DFT results

PBE predicts that W2MoSi6 [Fmmm] has a unit-cell parameter a of 4.566 Å, a unit-cell edge length b of 7.876 Å, a unit-cell parameter c of 13.70 Å, a volumetric mass density of 8.526 g/cm3 and a mean NN distance of 2.610 Å.